Computed values

Compound  Symmetry  System  Functional  Remark  Result
HfZrO₄  Pc  silicon–tungsten defect pair (Si_Hf–W_Hf), polar orthorhombic phase, Hf and Zr in alternate (001) planes, charge +1, spin 1/2, about C1 symmetry, nucleus: W with 7 O at 1.87 to 2.36 Å, part of the defect and with the most spin  hybrid DFT (HSE06)  -  net spin on the atom (in its Voronoi cell) 0.753 electrons; net s spin on the atom (in its PAW sphere) 0.041 electrons; net p spin on the atom (in its PAW sphere) 0.003 electrons; net d spin on the atom (in its PAW sphere) 0.736 electrons
zinc-blende GaAs  F4̄3m  iridium at the gallium position, charge 0, spin 1, about Cs symmetry, nucleus: Ga with 4 As at 2.45 Å, 4.05 Å from the atom with the most spin, mean of 2 alike  r2SCAN on HSE06 geometries  the ground state is unsure  net spin on the atom (in its Voronoi cell) 0.030 electrons
hexagonal La2O3  P-3m1  Ti on La's site, charge +2, spin 1/2, about Cs symmetry, nucleus: La with 7 O at 2.31 to 2.69 Å, 2.67 Å from the atom with the most spin  hybrid DFT (HSE06)  -  net spin on the atom (in its Voronoi cell) 0.012 electrons; net s spin on the atom (in its PAW sphere) 0.001 electrons; net p spin on the atom (in its PAW sphere) 0.010 electrons; net d spin on the atom (in its PAW sphere) -0.002 electrons; net f spin on the atom (in its PAW sphere) 0.003 electrons
diamond-cubic Ge  Fd3̄m  sulfur–vacancy pair (S_Ge–Va_Ge), at the measured lattice, charge -1, spin 1/2, about Cs symmetry, nucleus: Ge with 4 Ge at 2.45 to 2.46 Å, 4.28 Å from the atom with the most spin, mean of 2 alike  PBEsol on HSE06 geometries  probably depends on the cell's size; sensitive to the k-mesh  net spin on the atom (in its Voronoi cell) 0.020 electrons